[DFT (PBEsol)] tetragonal PW (I4_1md): lattice parameter along the a axis = 3.211 Å, cell length c = 11.11 Å, density = 12.45 g cm⁻³, mean distance to the closest neighbouring atom = 2.448 Å, shortest interatomic distance d_min = 2.448 Å; vs measured: PW (Pnma): density = 12.4 g/cm³
[r2SCAN meta-GGA] monoclinic N8TeWZn6 (Pm): lattice parameter along the a axis = 5.349 Å, unit-cell parameter b = 6.548 Å, cell length c = 5.670 Å, conventional-cell β = 90.05 deg
[rVV10] monoclinic MnPSe3 (C2/m) (remark: not the ground state): lattice parameter along the a axis = 6.417 Å, unit-cell parameter b = 11.11 Å, cell length c = 7.043 Å, density = 4.473 g cm⁻³, mean distance to the closest neighbouring atom = 2.341 Å, conventional-cell β = 107.3 deg
[DFT (PBE)] tetragonal As2BaCuRu (I-4m2), La(Ba), 1 out of 5: lattice parameter along the a axis = 4.123 Å, cell length c = 12.46 Å, mean dopant–neighbour distance over the 8 closest atoms = 3.362 Å, volume change per atom = -2.652 %